1. orthorhombic Al2GaNiRh2Ti3 (Amm2, No. 38), Nb-for-Ti substitution (site 1 of 2), 11.1% Nb doping: PBEsol density of states N(E) averaged over approximately E_F ± 0.4 eV 0.590 states/eV per atom
2. monoclinic NiPdFe3Mn (Pm, No. 6), Au-for-Pd substitution, 1 out of 6: LDA density of states N(E) averaged over approximately E_F ± 0.4 eV 1.198 states/eV per atom, degree of spin polarisation around E_F -33.23 %
3. monoclinic Ga4In4N7As (Pm, No. 6): LDA density of states N(E) averaged over approximately E_F ± 0.4 eV 0.063 states/eV per atom
4. NbW2SnS8 (P3m1), Cr substituting for W (site 2 of 2), 1 in 6: r2SCAN (remark: doubtful: the cells may be in different spin or electronic states, so their differences needn't come from the stated change) density of states N(E) averaged over approximately E_F ± 0.4 eV 0.162 states/eV per atom, total spin magnetic moment of the cell 2.448 μB
5. rhombohedral InPdPtLa (R3m, No. 160), Ag-for-In substitution, 1 out of 8: HSE06 density of states N(E) averaged over approximately E_F ± 0.4 eV 0.398 states/eV per atom
6. orthorhombic Ni2Sc2Si (Immm, No. 71), Ga-for-Si substitution, 25% Ga doping: r2SCAN-L density of states N(E) averaged over approximately E_F ± 0.4 eV 0.746 states/eV per atom
7. monoclinic PdNi5C2 (C2, No. 5): HSE06 density of states N(E) averaged over approximately E_F ± 0.4 eV 0.350 states/eV per atom, Ni3C–Pd3C mixing energy (R-3c endmembers as reference) 26.86 meV/atom
8. tetragonal Al2FeNiLa (P4/nmm, No. 129): PBEsol density of states N(E) averaged over approximately E_F ± 0.4 eV 0.929 states/eV per atom, degree of spin polarisation around E_F -26.15 %, maximum site-projected spin moment 0.802 μB